DFT results

We ran HSE06 hybrid DFT on a substitutional Y impurity at the Te site in α-tellurium dioxide in P4_12_12 and found that its distance from the Y atom to its nearest neighbour, O (charge +1) is 2.20 Å and its displacement of the Y atom from the lattice site (charge +1) is 0.63 Å.